At the r2SCAN+rVV10 level, the etch step *Al + *OH + HBr(g) → *Al-Br + H2O(g) (HBr turning OH into H2O; once the site has reacted with 1 HBr) on clean α-Al₂O₃(0001) surface (lateral cell size: 1.37 nm²) shows a newly formed Al–Br bond distance in the product state of 2.28 Å.